{"compound": "tetragonal CaMg₂Hg₂", "space_group": "I4/mmm", "method": "DFT (PBEsol)", "lowest Γ-point phonon frequency excluding acoustic modes (imaginary reported as negative) [cm-1]": 51.45}